DFT results

OsIrSbTeS$_{2}$ (P2$_{1}$), no spin; r2SCAN+rVV10; density 10.44 g/cm³; cohesive energy 4.97 eV/atom
Be$_{3}$Cu$_{2}$O$_{5}$ (I-4m2); r2SCAN+U; theoretical band gap 1.8 eV
(111)-oriented AlPtNi$_{4}$Co$_{4}$ surface (Cmmm); r2SCAN; work function 4.4 eV
In3GaN4 (Pmn21); HSE06+D3; formation energy -0.2 eV per atom
MgCaTe$_{2}$ (P-3m1); HSE06; theoretical least direct gap 3.16 eV
Ta$_{2}$CuS$_{4}$ (Pmn2$_{1}$); r2SCAN; volume 18 Å³ per atom
Se$_{2}$S (C2); r2SCAN; magnetic moment 0.0 μB per atom
WAs$_{2}$O$_{7}$ (P2$_{1}$/c); r2SCAN; theoretical band gap 2.0 eV
(01-18)-oriented CuPt-ordered GaAs$_{0.5}$P$_{0.5}$ surface; r2SCAN; surface energy 0.8 J/m²
MgYKGe$_{2}$Se$_{6}$ (P312); HSE06; theoretical least direct gap 2.80 eV; theoretical band gap with spin-orbit coupling 2.67 eV
PtNi$_{2}$Ta (I4/mmm); r2SCAN; bulk modulus 255 GPa
GaMg$_{11}$Se$_{8}$S$_{4}$ (P1); HSEsol; formation energy -1.4 eV per atom
Y3Rh8Ga3 (Pm-3m); r2SCAN; volume 18 Å³ per atom
In$_{20}$Bi$_{11}$AgO$_{48}$ (C2); r2SCANh; volume 15 Å³ per atom
SnLa (Cmcm); RPA on RPBE's orbitals, for r2SCAN's lowest face; surface energy by the RPA 0.87 J/m²
Sc$_{3}$SbO$_{7}$ (C222$_{1}$); r2SCAN; volume 12 Å³ per atom